Compound & Method & ΔE_f referenced to the same atom in the Si crystal [eV] \\
\hline
O–Si(IV)–O pathway for silicon migration at the interface between (110) silicon and SiO2 at a strain of -0.1% (model A, around site 12, 131° and 129° Si–O–Si angles) & HSE06 (VASP, on a learned potential's structure, mesh: 2) & 3.90 \\